intermetallic Ca2MgAu (space group P4/mmm) | hybrid DFT (HSE06) | calculated energy gap: 0.00 eV